formula	space group	system	method	result
La$_2$TiVO$_6$	P2$_1$/c, no. 14	-	r²SCAN+U with independent particles and r²SCAN+U's gap	difference in optical absorption threshold between polarizations 0.12 eV; high-frequency dielectric constant ε$_∞$ in the independent-particle approximation 7.40; linear absorption coefficient at a wavelength of 589 nm 0.30 per μm; theoretical maximum solar cell efficiency for a film 30 nm thick 11.7 %
lanthanum titanium oxynitride	I2$_1$2$_1$2$_1$, no. 24	gap: HSE06, wavelength: 589, thickness: 500	r²SCAN with independent particles and HSE06's gap	difference in optical absorption threshold between polarizations 0.62 eV; linear absorption coefficient at a wavelength of 589 nm 0.00 per μm; theoretical maximum solar cell efficiency for a film 500 nm thick 15.9 %; high-frequency dielectric constant ε$_∞$ in the independent-particle approximation 7.06